First-principles data

Ag2Ga2Te3S (C2); r²SCAN+rVV10; shear modulus 17 GPa; Young's modulus 46 GPa
orthorhombic K2Te3 (Pnma, No. 62); r²SCAN+rVV10; shear modulus 10 GPa; Young's modulus 25 GPa
tetragonal BaMnCuAs2 (I-4m2, No. 119); r2SCAN; shear modulus 30 GPa; Young's modulus 77 GPa
rhombohedral Pt9Ag17As (R3m, No. 160); PBEsol; shear modulus 48 GPa; Young's modulus 130 GPa
tetragonal Gd2ReO5 (P4/n, No. 85); r2SCAN; shear modulus 67 GPa; Young's modulus 175 GPa
monoclinic ScGaO3 (C2/m, No. 12); r²SCAN+rVV10; shear modulus 70 GPa; Young's modulus 183 GPa
cubic W31In (Fm-3m, No. 225); r2SCAN; shear modulus 153 GPa; Young's modulus 394 GPa
W5Mo7 (P2/m); r2SCAN; shear modulus 142 GPa; Young's modulus 367 GPa
wurtzite-stannite Cu2HgGeS4 (Pmn21); r2SCAN; shear modulus 29 GPa; Young's modulus 78 GPa
tetragonal Nb5Pd2 (I4/mmm, No. 139); r²SCAN+rVV10; shear modulus 45 GPa; Young's modulus 124 GPa
tetragonal CdZr(AsO4)2 (I-4m2, No. 119); r2SCAN; shear modulus 62 GPa; Young's modulus 165 GPa
tetragonal Y3Pd2Au3 (P4/mmm, No. 123); r2SCAN; shear modulus 34 GPa; Young's modulus 91 GPa
monoclinic KAu2Cd3 (C2/m, No. 12); LDA; shear modulus 8 GPa; Young's modulus 22 GPa
trigonal Sr24Hf5SnO36 (P-3, No. 147); r2SCAN; shear modulus 52 GPa; Young's modulus 132 GPa
monoclinic ZnAs2; r²SCAN+rVV10; shear modulus 35 GPa; Young's modulus 88 GPa
hexagonal Zr6AlAs2 (P-62m, No. 189); r2SCAN; shear modulus 67 GPa; Young's modulus 170 GPa
orthorhombic K2P3 (Fddd, No. 70); r2SCAN; shear modulus 10 GPa; Young's modulus 27 GPa
huanghoite-(Ce) (BaCe(CO3)2F); r²SCAN+rVV10; shear modulus 40 GPa; Young's modulus 103 GPa
tetragonal La3Ni2Si2N3 (I4/mmm, No. 139); r2SCAN; shear modulus 72 GPa; Young's modulus 186 GPa
hexagonal Hf5Al3N (P6_3/mcm, No. 193); PBEsol; shear modulus 85 GPa; Young's modulus 210 GPa
Sc4V23HgGe24 (C2); r2SCAN; shear modulus 97 GPa; Young's modulus 235 GPa
hexagonal BaThN2 (P6_3/mmc, No. 194); r²SCAN+rVV10; shear modulus 52 GPa; Young's modulus 135 GPa
orthorhombic BiCd2O2(AsO4) (Cmc2_1, No. 36); r2SCAN; shear modulus 27 GPa; Young's modulus 71 GPa
tetragonal HoFeSi3 (I4mm, No. 107); r2SCAN; shear modulus 73 GPa; Young's modulus 184 GPa